DFT results

compound & system & method & computed band-gap energy [eV] \\
\hline
InI2 & film, in (001) orientation,, ~11 Å thick & HSE12 & 2.8 \\